Simulation summary

With revTPSS, we obtain for ordered Zr₁.₅Ti₀.₅N in Imma, no. 74 (Ima2 configuration) (remark: doubtful: it includes the strain energy of another functional's geometry) an energy difference ΔE with respect to the Amm2 ordered configuration of 5.925 meV per atom.
With PBEsol, we obtain for trirutile-type lithium hexafluoromolybdate(IV) in P4₂/mnm, no. 136 a net magnetization of 0.22 μB/atom.
With PET-OMat-S (machine-learned potential), we obtain for bilayer strontium ruthenate (Sr₃Ru₂O₇) in I4/mmm, no. 139 ((100)-plane biaxial strain: -0.75%) a ΔE vs. the undeformed cell of 1.190 meV per atom and a mean biaxial stress (tension positive) of -1.896 GPa.
Calculations on beta-tridymite silica in P6₃/mmc, no. 194 (+0.8% uniaxial strain parallel to [0001]) with HSE06@PBE yield a computed VBM–CBM gap of 7.13 eV. Experimentally, unstrained SiO2 (phase not stated) has a band gap of 9.0 eV (300 K).
With PET-OMAD-S (machine-learned potential), we obtain for Zr3CN2 in C2/m an average volume per atom of 12.1 Å3/atom.
Calculations on HfAsI in P3m1, no. 156 with PET-OMAD-S+D3(BJ) (machine-learned potential) yield an elastic stiffness coefficient c44 of 20.05 GPa.
With PBEsol, we obtain for collinsite (Ca₂MgH₄P₂O₁₀) ((001)-plane biaxial strain: -2%) a CBM effective mass of 0.48 m₀.
With PBEsol, we obtain for FeCoGa₂ in P4/mmm, no. 123 a lattice constant a of 2.845 Å, a lattice constant c of 5.690 Å, a mass per unit volume of 9.166 g cm⁻³, an average nearest-neighbor distance ⟨dNN⟩ of 2.462 Å, a shortest Fe–neighbor distance in the first coordination shell of 2.461 Å and a longest center-to-vertex distance in the Fe coordination polyhedron of 2.461 Å.
Calculations on tetragonal rutile tin dioxide with GW (G0W0 from PBE) yield a computed direct band gap of 2.731 eV. Measurements on it find a band gap of 3.7 eV (rutile, 0 K).
With PBEsol, we obtain for Pb₂SnTiO₆ in R3m, no. 160 (+2% equibiaxial strain in (0001), other strain components zero) a computed VBM–CBM gap of 2.33 eV.
Calculations on molybdenum mononitride (MoN) in P6₃/mmc, no. 194 ((0001)-plane biaxial strain: +0.8%) with LDA yield a density of states within about 0.2 eV of the Fermi energy of 0.387 states/eV per atom.
Calculations on TiWCP in P6̄m2, no. 187 with PBEsol yield a ΔEf of -0.73 eV per atom.